Relaxed structures from a DFT study of these cases:
- a Ge dangling bond (backed by three Ge) with added H near the interface of GeO2 on Ge(110)
- a Ge dangling bond (backed by three Ge) near the interface of GeO2 on Ge(110)

They can include metastable forms and reference structures, such as a clean host or a free molecule. Learned potentials proposed many of the starting structures, and made any amorphous part.

A periodic cell (Ge127H5O71, charge +1), relaxed in HSE06:
203
Lattice="11.3532 0 0 0 12.0419 0 -0.2367 0.3268 27.2834" pbc="T T T"
Ge 2.776 2.111 0.682
Ge 8.479 6.135 0.732
Ge 2.618 6.174 0.733
Ge 1.342 0.136 0.83
Ge 2.662 10.082 0.791
Ge 8.406 10.126 0.782
Ge 7.091 0.127 0.909
Ge 7.269 3.989 0.856
Ge 1.327 4.078 0.872
Ge 8.658 1.958 0.952
Ge 1.195 8.145 1.034
Ge 7.066 8.117 1.02
Ge 4.256 6.108 2.642
Ge 4.255 2.119 2.69
Ge 5.593 0.073 2.824
Ge 5.723 4.096 2.787
Ge 9.882 6.11 2.811
Ge 4.171 10.108 2.795
Ge 9.825 10.151 2.817
Ge 0.007 0.045 2.892
Ge 10.012 2.082 2.944
Ge -0.009 4.13 2.925
Ge 5.634 8.126 2.97
Ge 11.228 8.147 3.037
Ge 2.824 2.095 4.736
Ge 2.82 6.105 4.675
Ge 7.014 0.092 4.835
Ge 7.076 4.087 4.833
Ge 8.472 6.104 4.84
Ge 2.818 10.111 4.843
Ge 8.463 10.159 4.847
Ge 1.416 0.069 4.875
Ge 8.483 2.075 4.851
Ge 1.423 4.103 4.891
Ge 1.401 8.113 4.929
Ge 7.078 8.13 4.937
Ge 4.47 6.117 6.498
Ge 5.626 0.098 6.85
Ge 4.185 2.089 6.796
Ge 5.692 4.033 6.847
Ge 9.892 10.123 6.847
Ge -0.034 0.088 6.861
Ge 9.898 2.093 6.856
Ge -0.04 4.112 6.87
Ge 9.882 6.103 6.866
Ge -0.05 8.101 6.898
Ge 4.212 10.123 6.856
Ge 5.7 8.175 6.955
H 3.373 6.075 7.753
Ge 2.78 2.087 8.829
Ge 7.067 12.131 8.827
Ge 8.489 2.094 8.862
Ge 1.295 4.046 8.926
Ge 7.073 4.102 8.877
Ge 8.497 6.104 8.91
Ge 1.294 8.175 8.936
Ge 2.791 10.125 8.862
Ge 8.478 10.116 8.866
Ge 1.353 12.124 8.878
Ge 7.074 8.095 8.988
Ge 2.559 6.113 9.207
Ge 4.203 2.08 10.819
Ge 4.231 10.11 10.836
Ge 5.629 12.121 10.799
Ge 9.882 2.104 10.879
Ge 5.624 4.075 10.851
Ge 9.865 10.114 10.886
Ge -0.064 12.121 10.893
Ge -0.084 4.11 10.955
Ge 4.247 6.094 10.97
Ge 9.841 6.118 10.982
Ge -0.068 8.13 10.969
Ge 5.643 8.121 11.005
Ge 7.134 12.126 12.712
Ge 2.776 2.059 12.809
Ge 8.441 2.122 12.841
Ge 1.353 4.063 12.943
Ge 6.933 4.091 12.915
Ge 2.777 6.092 12.943
Ge 1.448 8.146 12.912
Ge 2.909 10.144 12.869
Ge 8.471 10.084 12.889
Ge 1.404 12.074 12.853
Ge 8.358 6.106 12.993
Ge 6.974 8.145 13.112
Ge 5.853 0.257 14.722
Ge 9.843 1.938 14.83
Ge 4.18 2.024 14.805
Ge -0.047 8.064 14.846
Ge -0.066 12.011 14.806
Ge 11.18 3.995 14.894
Ge 5.43 4.129 14.909
Ge 9.893 6.074 14.921
Ge 9.886 10.037 14.869
Ge 4.357 10.37 14.879
Ge 4.13 6.226 15.003
Ge 5.5 8.245 15.211
O 7.02 0.356 16.093
O 3.074 1.619 16.135
O 6.724 3.95 16.108
H 8.995 10.027 16.111
O 3.1 10.696 16.068
O 0.82 4.055 16.364
O 2.996 6.211 16.361
O 0.795 8.103 16.404
O 0.765 11.964 16.368
O 9.068 6.34 16.477
Ge 8.452 1.221 16.697
Ge 2.451 12.152 16.761
O 6.126 8.141 16.876
H 6.321 11.413 17.217
Ge 2.013 7.285 17.317
O 5.601 10.854 17.568
O 11.099 1.923 17.763
Ge 6.899 3.697 17.825
O 9.215 12.057 17.756
O 7.993 2.366 17.937
Ge 0.226 3.571 17.933
Ge 9.133 5.822 18.141
O 2.91 8.546 18.092
Ge 6.093 9.32 18.2
O 10.244 4.539 18.45
O 7.557 5.147 18.513
O 2.727 12.257 18.463
O 5.419 3.203 18.595
O 1.288 6.309 18.559
Ge 10.414 0.707 18.825
O 7.714 9.294 18.844
O 1.514 3.592 19.087
O 9.481 7.14 19.233
O 0.152 11.521 19.396
O 3.804 5.268 19.467
Ge 2.069 5.149 19.614
O 5.078 9.061 19.589
Ge 3.368 8.875 19.743
Ge 1.829 11.707 19.849
Ge 4.784 3.944 20.038
Ge 8.272 8.132 20.012
O 9.88 1.633 20.181
O 6.945 7.09 20.424
O 2.463 10.197 20.41
O 3.121 7.606 20.893
O 3.672 3.051 21.012
O 6.156 4.371 21.011
O 1.95 0.82 21.14
O 1.486 5.412 21.226
O 7.516 0.742 21.347
O 8.772 8.966 21.464
Ge 6.684 5.896 21.635
O 4.677 0.492 21.667
Ge 9.005 1.585 21.658
Ge 3.336 1.577 21.86
Ge 1.958 6.908 21.968
O 8.717 3.224 22.089
O 0.548 7.903 22.181
O 6.298 10.395 22.197
Ge 6.233 12.139 22.326
O 5.351 6.516 22.583
O 8.081 5.73 22.679
Ge 7.721 9.538 22.752
O 10.019 0.969 22.927
O 0.018 10.536 23.017
O 2.887 1.889 23.516
Ge 8.638 4.266 23.459
O 2.663 6.48 23.505
Ge 0.247 8.915 23.558
O 8.556 10.745 23.661
Ge 10.107 11.498 23.741
O 7.221 8.279 23.823
O 6.382 0.742 23.944
Ge 5.756 7.368 24.032
O 10.199 4.524 24.195
O 4.568 3.906 24.363
O 10.158 8.384 24.426
O 7.448 3.757 24.636
O 4.461 8.42 24.575
O 1.574 8.744 24.707
Ge 3.071 3.095 24.761
O 1.759 4.255 24.824
Ge 2.04 7.063 25.007
H 3.985 12.27 25.017
O 0.197 2.144 25.167
Ge 5.962 4.466 25.233
Ge 0.079 3.895 25.25
O 6.121 6.197 25.259
Ge 5.459 12.19 25.316
O 10.473 11.646 25.43
O 0.456 6.397 25.495
O 5.99 10.532 25.625
Ge 10.456 7.468 25.883
Ge 4.766 9.357 26.022
Ge 10.86 1.045 26.346
O 3.243 2.321 26.326
O 9.092 6.561 26.441
O 3.08 6.761 26.37
O 3.382 10.257 26.579
O 5.932 0.988 26.766
O 9.354 1.84 26.789
H 9.06 10.419 26.832
O 5.77 4.069 26.911
O -0.225 4.236 26.952
O 5.409 8.303 27.229
O 10.943 8.548 27.165

A periodic cell (Ge127H5O71, net moment 1 μB), relaxed in HSE06:
203
Lattice="11.3532 0 0 0 12.0419 0 -0.2367 0.3268 27.2834" pbc="T T T"
Ge 2.741 2.112 0.689
Ge 8.454 6.133 0.734
Ge 2.596 6.169 0.736
Ge 1.312 0.131 0.842
Ge 2.632 10.073 0.79
Ge 8.375 10.123 0.785
Ge 7.059 0.125 0.907
Ge 7.242 3.987 0.866
Ge 1.293 4.08 0.871
Ge 8.631 1.953 0.953
Ge 1.163 8.138 1.022
Ge 7.036 8.113 1.029
Ge 4.219 2.123 2.692
Ge 4.213 6.102 2.652
Ge 5.542 0.069 2.805
Ge 5.688 4.099 2.792
Ge 9.851 6.107 2.812
Ge 4.135 10.097 2.793
Ge 9.788 10.144 2.82
Ge 11.322 0.042 2.902
Ge 9.973 2.082 2.949
Ge 11.312 4.123 2.921
Ge 5.599 8.113 2.976
Ge 11.198 8.146 3.023
Ge 2.796 2.1 4.743
Ge 2.814 6.102 4.706
Ge 6.965 0.087 4.805
Ge 8.415 2.072 4.838
Ge 8.432 6.099 4.837
Ge 2.789 10.1 4.846
Ge 8.396 10.151 4.833
Ge 1.396 0.066 4.875
Ge 1.393 4.111 4.878
Ge 7.016 4.097 4.856
Ge 1.372 8.098 4.91
Ge 7.022 8.11 4.959
Ge 4.213 6.111 6.718
Ge 5.611 0.093 6.837
Ge 4.187 2.092 6.791
Ge 9.844 2.069 6.824
Ge 11.254 4.071 6.829
Ge 9.867 6.099 6.846
Ge 4.214 10.11 6.846
Ge 9.839 10.138 6.813
Ge -0.059 0.082 6.855
Ge 5.61 4.095 6.859
Ge 11.245 8.132 6.851
Ge 5.624 8.107 6.966
Ge 2.547 6.105 8.473
Ge 2.772 2.097 8.806
Ge 1.296 4.066 8.823
Ge 1.294 8.141 8.825
Ge 2.782 10.101 8.834
Ge 7.062 12.129 8.817
Ge 8.476 2.099 8.855
Ge 7.053 4.107 8.861
Ge 8.489 6.101 8.895
Ge 8.467 10.109 8.857
Ge 1.366 12.118 8.86
Ge 7.056 8.089 8.974
H 3.496 6.144 9.883
Ge 4.211 2.091 10.804
Ge 9.927 2.124 10.846
Ge 4.242 10.088 10.815
Ge 9.914 10.092 10.848
Ge 5.629 12.118 10.788
Ge 5.691 4.046 10.894
Ge -0.027 4.139 10.896
Ge -0.015 8.095 10.896
Ge -0.047 12.121 10.867
Ge 9.859 6.115 10.956
Ge 5.724 8.147 11.061
Ge 4.453 6.089 11.269
Ge 7.186 12.126 12.676
Ge 2.8 2.058 12.805
Ge 8.516 2.109 12.832
Ge 2.914 10.143 12.839
Ge 1.42 12.079 12.833
Ge 1.378 4.062 12.92
Ge 7.002 4.062 12.931
Ge 1.473 8.132 12.867
Ge 8.559 10.103 12.879
Ge 2.801 6.087 13.047
Ge 8.387 6.107 12.978
Ge 7.059 8.186 13.134
Ge 5.897 0.251 14.683
Ge 9.892 1.917 14.832
Ge 4.227 2.026 14.79
Ge -0.014 8.049 14.804
Ge 4.381 10.371 14.825
Ge -0.002 12.008 14.819
Ge 11.205 3.991 14.876
Ge 5.473 4.137 14.901
Ge 9.915 6.069 14.907
Ge 9.95 10.044 14.869
Ge 4.166 6.234 15.074
Ge 5.547 8.264 15.191
O 7.052 0.324 16.074
O 6.754 3.934 16.115
H 9.043 10.02 16.099
O 3.189 10.692 16.086
O 3.163 1.613 16.154
O 0.859 4.059 16.346
O 0.877 8.061 16.337
O 0.844 11.972 16.375
O 3.171 6.251 16.543
O 9.092 6.339 16.47
Ge 8.474 1.205 16.683
Ge 2.53 12.147 16.769
O 6.159 8.234 16.868
H 6.332 11.463 17.237
Ge 2.051 7.309 17.349
O 5.641 10.954 17.704
O 9.253 12.049 17.746
O 11.13 1.927 17.765
Ge 6.92 3.678 17.827
O 7.997 2.333 17.937
Ge 0.263 3.576 17.914
Ge 9.155 5.815 18.13
O 2.799 8.649 18.152
Ge 6.11 9.375 18.218
O 10.278 4.54 18.434
O 7.589 5.125 18.516
O 2.772 12.253 18.478
O 5.433 3.207 18.603
O 1.299 6.325 18.571
Ge 10.441 0.709 18.819
O 7.728 9.308 18.873
O 1.548 3.602 19.071
O 9.488 7.134 19.229
O 0.181 11.525 19.394
O 3.823 5.283 19.494
Ge 2.086 5.159 19.613
O 5.076 9.033 19.577
Ge 3.366 8.909 19.775
Ge 1.854 11.725 19.858
Ge 4.798 3.949 20.044
Ge 8.279 8.122 20.014
O 9.888 1.622 20.178
O 6.949 7.081 20.418
O 2.514 10.248 20.479
O 3.118 7.626 20.912
O 3.69 3.062 21.027
O 6.171 4.368 21.019
O 1.945 0.861 21.131
O 1.491 5.413 21.223
O 7.509 0.741 21.336
O 8.776 8.941 21.477
Ge 9 1.58 21.647
Ge 6.685 5.899 21.638
O 4.669 0.49 21.665
Ge 3.338 1.588 21.866
Ge 1.95 6.91 21.97
O 8.709 3.22 22.077
O 0.533 7.899 22.172
O 6.298 10.388 22.175
Ge 6.228 12.132 22.314
O 5.346 6.518 22.577
O 8.081 5.731 22.681
Ge 7.714 9.53 22.749
O 10.006 0.965 22.924
O -0.003 10.53 23.013
O 2.881 1.886 23.52
Ge 8.623 4.256 23.453
O 2.647 6.477 23.507
Ge 0.223 8.907 23.55
O 8.539 10.746 23.653
Ge 10.092 11.497 23.743
O 7.202 8.278 23.823
O 6.375 0.731 23.933
Ge 5.737 7.367 24.033
O 10.184 4.508 24.184
O 4.547 3.907 24.365
O 10.131 8.374 24.409
O 7.423 3.748 24.618
O 4.441 8.418 24.571
O 1.551 8.74 24.697
Ge 3.054 3.092 24.77
O 1.736 4.247 24.814
Ge 2.013 7.058 25.007
H 3.972 12.271 25
O 0.176 2.133 25.17
Ge 0.059 3.883 25.249
Ge 5.946 4.461 25.233
O 6.107 6.192 25.253
Ge 5.444 12.186 25.305
O 10.454 11.642 25.429
O 0.425 6.392 25.474
O 5.965 10.526 25.611
Ge 10.425 7.46 25.872
Ge 4.741 9.356 26.022
O 3.218 2.318 26.331
Ge 10.836 1.039 26.356
O 9.06 6.558 26.433
O 3.053 6.755 26.365
O 3.358 10.259 26.574
O 5.923 0.989 26.746
O 9.325 1.835 26.784
H 9.02 10.414 26.829
O 5.754 4.064 26.907
O 11.099 4.238 26.941
O 10.921 8.55 27.138
O 5.389 8.298 27.22

A periodic cell (Ge127H5O71, net moment 1 μB), relaxed in HSE06:
203
Lattice="11.3532 0 0 0 12.0419 0 -0.2367 0.3268 27.2834" pbc="T T T"
Ge 2.758 2.112 0.698
Ge 1.32 0.134 0.849
Ge 8.462 6.135 0.756
Ge 2.604 6.174 0.762
Ge 2.647 10.081 0.801
Ge 8.38 10.117 0.816
Ge 7.074 0.127 0.921
Ge 7.248 3.99 0.874
Ge 1.305 4.082 0.888
Ge 8.64 1.959 0.958
Ge 1.177 8.146 1.044
Ge 7.038 8.11 1.065
Ge 4.243 2.124 2.702
Ge 4.22 6.103 2.703
Ge 5.579 0.075 2.834
Ge 5.705 4.105 2.807
Ge 9.852 6.118 2.84
Ge 4.156 10.111 2.796
Ge 9.796 10.138 2.848
Ge -0.025 0.046 2.91
Ge 11.318 4.128 2.937
Ge 9.987 2.088 2.951
Ge 5.598 8.117 3.023
Ge 11.214 8.145 3.049
Ge 2.815 2.105 4.747
Ge 7.019 0.1 4.832
Ge 2.817 6.093 4.761
Ge 2.792 10.118 4.83
Ge 1.405 0.084 4.877
Ge 8.463 2.094 4.858
Ge 1.4 4.106 4.892
Ge 7.044 4.097 4.86
Ge 8.437 6.112 4.877
Ge 1.392 8.103 4.935
Ge 8.421 10.133 4.882
Ge 6.994 8.117 5.035
Ge 5.635 0.124 6.835
Ge 4.19 2.101 6.804
Ge 4.196 6.036 6.799
Ge 9.904 10.127 6.841
Ge 4.194 10.194 6.825
Ge -0.038 0.098 6.863
Ge 9.89 2.096 6.853
Ge -0.034 4.098 6.882
Ge 5.643 4.076 6.857
Ge 9.902 6.098 6.863
Ge -0.041 8.108 6.91
Ge 5.442 8.109 7.243
H 4.46 8.124 8.57
Ge 2.766 2.102 8.818
Ge 2.801 6.092 8.829
Ge 2.777 10.146 8.83
Ge 7.075 12.134 8.82
Ge 8.489 2.102 8.857
Ge 1.359 4.115 8.9
Ge 7.069 4.104 8.861
Ge 8.531 6.086 8.908
Ge 1.394 8.105 8.885
Ge 8.514 10.137 8.861
Ge 1.349 12.138 8.883
Ge 7.162 8.102 9.008
Ge 4.221 2.093 10.792
Ge 5.63 4.101 10.838
Ge 4.226 6.104 10.847
Ge 4.256 10.096 10.789
Ge 5.633 12.123 10.786
Ge 9.904 2.13 10.862
Ge -0.033 4.122 10.919
Ge -0.005 8.112 10.906
Ge 9.917 10.101 10.864
Ge -0.062 12.139 10.888
Ge 9.883 6.116 10.973
Ge 5.676 8.1 10.99
Ge 7.166 12.124 12.679
Ge 2.801 2.068 12.788
Ge 8.456 2.134 12.817
Ge 2.924 10.142 12.823
Ge 1.431 12.084 12.826
Ge 1.384 4.075 12.92
Ge 6.949 4.103 12.894
Ge 2.817 6.101 12.872
Ge 1.469 8.14 12.879
Ge 8.504 10.075 12.858
Ge 8.383 6.112 12.977
Ge 6.992 8.148 13.103
Ge 5.878 0.25 14.686
Ge 9.866 1.94 14.8
Ge 4.213 2.027 14.777
Ge -0.023 8.065 14.818
Ge 9.914 10.041 14.84
Ge 4.366 10.371 14.833
Ge -0.035 12.014 14.779
Ge 11.206 4 14.872
Ge 5.448 4.141 14.883
Ge 9.913 6.075 14.908
Ge 4.151 6.241 14.951
Ge 5.527 8.257 15.19
O 7.039 0.342 16.07
O 3.127 1.622 16.128
O 6.729 3.974 16.103
H 9.027 10.033 16.086
O 3.141 10.698 16.062
O 3.011 6.221 16.314
O 0.798 11.984 16.345
O 0.836 4.051 16.355
O 0.813 8.113 16.386
O 9.094 6.334 16.475
Ge 8.469 1.216 16.665
Ge 2.485 12.158 16.738
O 6.138 8.183 16.868
H 6.333 11.441 17.211
Ge 2.036 7.287 17.283
O 5.629 10.909 17.63
O 9.227 12.057 17.74
O 11.113 1.925 17.768
Ge 6.911 3.694 17.809
O 8.003 2.361 17.907
Ge 0.244 3.573 17.923
Ge 9.15 5.816 18.135
O 2.931 8.538 18.08
Ge 6.104 9.349 18.198
O 2.734 0.223 18.447
O 10.271 4.545 18.459
O 7.579 5.134 18.515
O 1.315 6.313 18.532
O 5.438 3.198 18.597
Ge 10.416 0.709 18.816
O 7.723 9.295 18.854
O 1.533 3.598 19.077
O 9.483 7.132 19.238
O 0.155 11.525 19.39
O 3.821 5.268 19.469
Ge 2.084 5.158 19.599
O 5.086 9.066 19.584
Ge 3.377 8.875 19.73
Ge 1.835 11.71 19.828
Ge 4.795 3.937 20.035
Ge 8.27 8.122 20.011
O 9.867 1.623 20.177
O 6.941 7.082 20.426
O 2.465 10.197 20.387
O 3.129 7.617 20.897
O 3.685 3.041 21.007
O 6.156 4.366 21.022
O 1.955 0.817 21.127
O 1.496 5.423 21.21
O 7.508 0.733 21.353
O 8.77 8.947 21.471
Ge 6.68 5.894 21.641
O 4.671 0.477 21.679
Ge 9 1.574 21.657
Ge 3.336 1.572 21.859
Ge 1.964 6.913 21.968
O 8.711 3.212 22.093
O 0.55 7.905 22.18
O 6.296 10.381 22.199
Ge 6.229 12.124 22.333
O 5.348 6.517 22.59
O 8.077 5.723 22.683
Ge 7.72 9.525 22.756
O 10.018 0.956 22.921
O 0.015 10.529 23.032
O 2.878 1.888 23.511
Ge 8.625 4.254 23.463
O 2.654 6.477 23.51
Ge 0.24 8.905 23.565
O 8.551 10.739 23.658
O 7.217 8.271 23.831
Ge 10.102 11.493 23.751
O 6.379 0.723 23.952
Ge 5.75 7.363 24.044
O 10.182 4.513 24.201
O 4.551 3.901 24.372
O 10.147 8.372 24.424
O 7.426 3.744 24.63
O 4.456 8.409 24.594
O 1.567 8.731 24.712
Ge 3.055 3.087 24.767
O 1.742 4.248 24.815
Ge 2.026 7.048 25.019
H 3.978 12.262 25.015
O 0.18 2.139 25.173
Ge 5.948 4.457 25.243
Ge 0.065 3.889 25.258
O 6.115 6.187 25.265
Ge 5.449 12.176 25.324
O 10.453 11.647 25.439
O 0.434 6.388 25.488
O 5.975 10.518 25.636
Ge 10.441 7.464 25.89
Ge 4.75 9.348 26.045
O 3.215 2.314 26.331
Ge 10.843 1.045 26.361
O 3.06 6.747 26.385
O 9.07 6.574 26.457
O 3.36 10.252 26.579
O 5.921 0.981 26.767
O 9.335 1.846 26.79
O 5.756 4.062 26.918
H 9.025 10.388 26.86
O 11.115 4.236 26.955
O 10.943 8.556 27.152
O 5.383 8.302 27.264

A periodic cell (Ge127H5O71, charge -1), relaxed in HSE06:
203
Lattice="11.3532 0 0 0 12.0419 0 -0.2367 0.3268 27.2834" pbc="T T T"
Ge 2.777 2.109 0.701
Ge 8.479 6.138 0.761
Ge 2.628 6.174 0.775
Ge 2.673 10.073 0.819
Ge 8.397 10.108 0.817
Ge 1.345 0.13 0.855
Ge 7.086 0.117 0.93
Ge 7.258 3.994 0.886
Ge 1.331 4.079 0.891
Ge 8.646 1.957 0.965
Ge 1.196 8.142 1.054
Ge 7.047 8.104 1.075
Ge 4.256 2.123 2.709
Ge 4.251 6.127 2.712
Ge 5.585 0.07 2.841
Ge 5.711 4.108 2.817
Ge 9.868 6.101 2.837
Ge 4.189 10.084 2.81
Ge 9.81 10.143 2.848
Ge -0.014 0.044 2.905
Ge -0.018 4.125 2.93
Ge 9.999 2.085 2.953
Ge 11.218 8.14 3.047
Ge 5.671 8.115 3.067
Ge 7.041 0.077 4.829
Ge 2.817 2.103 4.751
Ge 2.826 6.091 4.761
Ge 8.415 6.176 4.838
Ge 2.801 10.113 4.835
Ge 8.401 10.075 4.846
Ge 1.411 0.076 4.874
Ge 8.459 2.093 4.854
Ge 1.406 4.106 4.89
Ge 7.071 4.12 4.857
Ge 1.394 8.099 4.937
Ge 6.917 8.117 5.199
Ge 5.632 0.113 6.823
Ge 4.203 2.099 6.801
Ge 9.891 2.095 6.845
Ge 5.642 4.084 6.84
Ge 4.189 6.037 6.806
Ge 9.883 6.099 6.83
Ge 9.886 10.124 6.809
Ge 4.184 10.189 6.843
Ge -0.046 0.09 6.857
Ge -0.043 4.104 6.876
Ge -0.056 8.107 6.906
Ge 5.295 8.108 7.428
H 4.291 8.086 8.743
Ge 2.757 2.105 8.806
Ge 8.477 2.102 8.846
Ge 2.791 6.104 8.837
Ge 2.758 10.145 8.841
Ge 8.504 10.125 8.843
Ge 7.069 12.127 8.811
Ge 1.353 4.122 8.893
Ge 7.061 4.109 8.851
Ge 8.516 6.096 8.887
Ge 1.373 8.107 8.886
Ge 1.34 12.14 8.879
Ge 7.134 8.103 9.018
Ge 4.212 2.095 10.781
Ge 5.619 4.104 10.83
Ge 4.24 10.098 10.797
Ge 9.902 10.105 10.85
Ge 5.621 12.123 10.778
Ge 9.888 2.133 10.854
Ge -0.046 4.122 10.907
Ge 4.211 6.106 10.857
Ge -0.027 8.112 10.899
Ge -0.079 12.144 10.879
Ge 9.865 6.115 10.957
Ge 5.659 8.102 11.006
Ge 7.154 12.127 12.672
Ge 2.792 2.073 12.779
Ge 8.444 2.136 12.811
Ge 8.494 10.079 12.847
Ge 2.901 10.151 12.822
Ge 1.413 12.094 12.818
Ge 1.368 4.076 12.913
Ge 6.938 4.104 12.886
Ge 2.805 6.098 12.881
Ge 1.456 8.139 12.869
Ge 8.373 6.113 12.968
Ge 6.986 8.151 13.104
Ge 5.865 0.249 14.678
Ge 9.857 1.939 14.793
Ge 4.203 2.032 14.768
Ge -0.032 8.063 14.808
Ge 9.906 10.041 14.829
Ge 4.347 10.372 14.822
Ge -0.043 12.015 14.774
Ge 11.196 4 14.866
Ge 5.439 4.147 14.875
Ge 9.902 6.075 14.898
Ge 4.145 6.249 14.954
Ge 5.527 8.269 15.185
O 7.027 0.334 16.067
O 3.118 1.627 16.125
O 6.72 3.976 16.099
H 9.021 10.034 16.078
O 3.167 10.7 16.097
O 3.026 6.226 16.339
O 0.798 11.973 16.338
O 0.83 4.057 16.35
O 0.805 8.105 16.381
O 9.088 6.333 16.473
Ge 8.459 1.211 16.655
Ge 2.482 12.163 16.736
O 6.134 8.223 16.868
H 6.326 11.463 17.226
Ge 2.029 7.291 17.283
O 5.645 10.955 17.71
O 9.224 12.059 17.735
O 11.121 1.924 17.766
Ge 6.905 3.692 17.802
O 7.992 2.355 17.901
Ge 0.244 3.575 17.916
Ge 9.147 5.812 18.13
O 2.905 8.552 18.086
Ge 6.104 9.371 18.21
O 2.719 0.242 18.449
O 10.268 4.54 18.459
O 7.577 5.128 18.513
O 1.309 6.316 18.535
O 5.433 3.202 18.596
Ge 10.413 0.711 18.809
O 7.724 9.294 18.864
O 1.532 3.603 19.074
O 9.482 7.127 19.235
O 0.148 11.528 19.395
O 3.819 5.271 19.474
Ge 2.081 5.162 19.599
O 5.081 9.055 19.587
Ge 3.37 8.878 19.732
Ge 1.831 11.717 19.828
Ge 4.795 3.939 20.035
Ge 8.272 8.117 20.013
O 9.863 1.629 20.168
O 6.945 7.073 20.426
O 2.467 10.207 20.39
O 3.12 7.62 20.897
O 3.685 3.038 21.004
O 6.157 4.364 21.024
O 1.955 0.819 21.131
O 1.494 5.424 21.211
O 7.511 0.733 21.35
O 8.775 8.941 21.472
Ge 6.686 5.889 21.646
O 4.676 0.475 21.668
Ge 9.003 1.572 21.654
Ge 3.341 1.569 21.859
Ge 1.962 6.913 21.973
O 8.715 3.21 22.091
O 0.548 7.904 22.183
O 6.304 10.38 22.193
Ge 6.233 12.123 22.332
O 5.355 6.518 22.588
O 8.086 5.716 22.681
Ge 7.727 9.525 22.757
O 10.03 0.953 22.909
O 0.021 10.528 23.031
O 2.892 1.885 23.511
Ge 8.635 4.249 23.467
O 2.66 6.478 23.509
Ge 0.246 8.905 23.571
O 8.558 10.745 23.648
O 7.225 8.267 23.825
Ge 10.112 11.496 23.753
O 6.376 0.728 23.946
Ge 5.756 7.36 24.046
O 10.196 4.502 24.194
O 4.564 3.901 24.368
O 10.154 8.378 24.43
O 7.435 3.735 24.627
O 4.463 8.408 24.588
O 1.583 8.735 24.704
Ge 3.069 3.085 24.769
O 1.752 4.242 24.8
Ge 2.037 7.051 25.022
H 3.985 12.266 25.02
O 0.189 2.134 25.175
Ge 5.959 4.45 25.249
Ge 0.079 3.884 25.26
O 6.133 6.18 25.255
Ge 5.457 12.176 25.327
O 10.462 11.651 25.438
O 0.441 6.39 25.467
O 5.984 10.516 25.608
Ge 10.451 7.462 25.895
Ge 4.767 9.345 26.045
O 3.234 2.312 26.327
Ge 10.858 1.043 26.374
O 9.083 6.566 26.45
O 3.071 6.745 26.384
O 3.382 10.247 26.588
O 5.94 0.975 26.766
O 9.351 1.849 26.795
H 9.024 10.398 26.846
O 5.768 4.06 26.921
O -0.215 4.243 26.952
O 10.971 8.555 27.145
O 5.423 8.283 27.23
